r²SCAN predicts that MnNi9In2 in P4/mmm, No. 123 has an average Bader volume of Mn of 10.2 Å3, an average Bader volume of Ni of 12.0 Å3 and an average Bader volume of In of 14.0 Å3. r²SCAN gives MgNi6As3P in P-6m2, No. 187 an average Bader volume of Mg of 5.8 Å3, an average Bader volume of Ni of 11.2 Å3, an average Bader volume of As of 18.3 Å3 and an average Bader volume of P of 13.6 Å3. r²SCAN predicts that Sr2CoGaN in P4/mmm, No. 123 has an average Bader volume of Sr of 19.4 Å3, an average Bader volume of Co of 19.4 Å3, an average Bader volume of Ga of 35.2 Å3 and an average Bader volume of N of 15.2 Å3. r²SCAN predicts that D019 WCo3 has an average Bader volume of W of 13.5 Å3 and an average Bader volume of Co of 10.8 Å3. r²SCAN+rVV10 predicts that C16H12N6Pd in P21/c, No. 14 has an average Bader volume of Pd of 17.9 Å3, an average Bader volume of C of 10.6 Å3, an average Bader volume of N of 12.6 Å3 and an average Bader volume of H of 6.5 Å3. r²SCAN predicts that Ni5Pt2Si3 in Cmc21, No. 36 has an average Bader volume of Ni of 11.3 Å3, an average Bader volume of Pt of 17.8 Å3 and an average Bader volume of Si of 9.6 Å3. r²SCAN gives WIr2 in Cmcm, No. 63 an average Bader volume of W of 12.6 Å3 and an average Bader volume of Ir of 15.7 Å3. r²SCAN gives Mg2ZrZn in Pmma an average Bader volume of Mg of 11.9 Å3, an average Bader volume of Zr of 25.5 Å3 and an average Bader volume of Zn of 30.4 Å3.